Calculated properties

Formula & System & Functional & Remark & Portion of the band attributable to the stated motion [%] \\
\hline
α-cristobalite SiO2(101) with 4.9 single silanols per nm² & band of the bend of OH bonded to Si and Y (one mode per cell) at the reacting site before the step Y-O-H* + HfCl4 → Y-O-HfCl3* + HCl (earlier: YCp3 binds at O-H and loses Cp as CpH, then H2O replaces the grafted group's Cp with OH, releasing CpH (twice)), 1.6 nm² cell & r²SCAN+rVV10 & one OH had gained or lost an atom beforehand, which the equation doesn't show; noisy force constants & 78 \\